Simulation summary

Antisite Sr on the Bi sublattice in Aurivillius-phase SBT (space group Cmc2_1) was studied in the study of a defect (r2SCAN, against HSE06's band edges), where its defect formation energy (DFE) with EF at the center of the band gap, under defect-favoring growth conditions equals 0.37 eV. Within the study of a defect (r2SCAN, against HSE06's band edges), interstitial S in moganite (silicon dioxide) is found to have a defect formation energy (DFE) with EF at the center of the band gap, under defect-favoring growth conditions of 3.83 eV and a ΔEf of the interstitial (EF at mid-gap, μ of the pure element) of 3.83 eV. Interstitial Mg in monoclinic LaTaO4 (space group P21/c) was studied in the study of a defect (r2SCAN, against HSE06's band edges), where its defect formation energy (DFE) with EF at the center of the band gap, under defect-favoring growth conditions equals -1.06 eV and its ΔEf of the interstitial (EF at mid-gap, μ of the pure element) equals -2.35 eV. Within the study of a defect (r2SCAN+rVV10, against HSE06's band edges), a Pt dopant on an Al site in tetragonal Al2BiP (space group I-42d) is found to have a defect formation energy (DFE) with EF at the center of the band gap, under defect-favoring growth conditions of 4.21 eV. An Al dopant on a Ni site in O1-nickel(IV) oxide (space group P-3m1) was studied in the study of a defect (r2SCAN+rVV10, against HSE06's band edges, with one trapped carrier's self-interaction removed), where its defect formation energy (DFE) with EF at the center of the band gap, under defect-favoring growth conditions equals 1.30 eV. Interstitial C in monoclinic Cd2MgTe3 (space group Cc) was studied in the study of a defect (r2SCAN+rVV10, against HSE06's band edges), where its defect formation energy (DFE) with EF at the center of the band gap, under defect-favoring growth conditions equals 5.09 eV and its ΔEf of the interstitial (EF at mid-gap, μ of the pure element) equals 5.09 eV. Within the study of a defect (r2SCAN, against HSE06's band edges), interstitial Ag in rhombohedral Bi3O6Sc (space group R-3) is found to have a defect formation energy (DFE) with EF at the center of the band gap, under defect-favoring growth conditions of 2.05 eV and a ΔEf of the interstitial (EF at mid-gap, μ of the pure element) of 2.05 eV. A Mg dopant on an Al site in rhombohedral AlPSZn (space group R3m) was studied in the study of a defect (r2SCAN, against HSE06's band edges, with one trapped carrier's self-interaction removed), where its defect formation energy (DFE) with EF at the center of the band gap, under defect-favoring growth conditions equals 1.08 eV. An Y dopant on a Hf site in rhombohedral Ag2HfO6Te (space group R3) was studied in the study of a defect (r2SCAN, against HSE06's band edges, with one trapped carrier's self-interaction removed), where its defect formation energy (DFE) with EF at the center of the band gap, under defect-favoring growth conditions equals 1.23 eV. Within the study of a defect (r2SCAN+rVV10, against HSE06's band edges), a Sb dopant on a Te site in chalcopyrite copper gallium ditelluride (space group I-42d) is found to have a defect formation energy (DFE) with EF at the center of the band gap, under defect-favoring growth conditions of 0.28 eV. Interstitial Al in sillenite-type Bi12GeO20 was studied in the study of a defect (r2SCAN, against HSE06's band edges), where its defect formation energy (DFE) with EF at the center of the band gap, under defect-favoring growth conditions equals 2.36 eV and its ΔEf of the interstitial (EF at mid-gap, μ of the pure element) equals -2.72 eV. Fe on Ga's site in Ga4As3P (space group P-43m) was studied in the study of a defect (r2SCAN, against HSE06's band edges), where its defect formation energy (DFE) with EF at the center of the band gap, under defect-favoring growth conditions equals 1.35 eV. Within the study of a defect (r2SCAN, against HSE06's band edges), an O self-interstitial in orthorhombic Bi3NbO7 (space group C222_1) is found to have a defect formation energy (DFE) with EF at the center of the band gap, under defect-favoring growth conditions of -0.05 eV and a ΔEf of the interstitial (EF at mid-gap, μ of the pure element) of -1.15 eV. Within the study of a defect (r2SCAN, against HSE06's band edges), interstitial Mg in orthorhombic Bi2O5Zr (space group Pnma) is found to have a defect formation energy (DFE) with EF at the center of the band gap, under defect-favoring growth conditions of 1.88 eV and a ΔEf of the interstitial (EF at mid-gap, μ of the pure element) of -1.92 eV. Within the study of a defect (r2SCAN, against HSE06's band edges, with one trapped carrier's self-interaction removed), Li on Zn's site in MgZn3Te4 (space group I-42m) is found to have a defect formation energy (DFE) with EF at the center of the band gap, under defect-favoring growth conditions of -0.03 eV. Within the study of a defect (r2SCAN+rVV10, against HSE06's band edges), a Co dopant on a Si site in monoclinic SSiTe (space group P2_1/c) is found to have a defect formation energy (DFE) with EF at the center of the band gap, under defect-favoring growth conditions of 2.08 eV.